| compound | case | functional | remark | energy relative to the polar Pca21 phase [meV per formula unit] |
|---|---|---|---|---|
| monoclinic (P21/c) HfO2 with In on 6.25% of the cation sites and Nb on 6.25% of the cation sites | stress-free, one quasi-random Hf28In2Nb2O64 cell | r²SCAN+rVV10 | not checked against measurements | -36.4 |
| non-polar orthorhombic (Pbcn) Hf0.5Zr0.5O2 with Ti on 12.5% of the cation sites | stress-free, one quasi-random Hf14Zr14Ti4O64 cell | r²SCAN+rVV10 | not checked against measurements | 41.7 |
| tetragonal P42/nmc ZrO$_2$ with Ga and Ta substituting 3.12% and 3.12% of the cations, respectively | σ = 0, single SQS configuration, Zr$_{30}$GaTaO$_{64}$ | DFT (r2SCAN) | the same calculation in r2SCAN+rVV10 missed its lab check | 14.4 |
| Pb-doped monoclinic ZrO$_2$ (P21/c) with Pb on 6.25% of cation sites and charge-compensating vacancies on 3.12% of O sites | σ = 0, single SQS configuration, Zr$_{30}$Pb$_2$O$_{62}$ | DFT (r2SCAN) | not checked against measurements | -14.9 |